First-principles data

## bare Mo(110), MoO2Br2 adsorbed on a full inhibitor layer of acetic acid (bound by AcOH → C2H3O* + O* + ½ H2; 3.9 per nm²), less one molecule per cell,, 1.54 nm² cell
r2SCAN+rVV10 results
shortest distance from the molecule's O to the surface's Mo: 2.06 Å
shortest distance from the molecule's Mo to an inhibitor's O: 2.09 Å
height of the precursor's Mo above the undisturbed layer's top heavy atom: -0.4 Å
net Bader charge of the adsorbed molecule: -0.79 e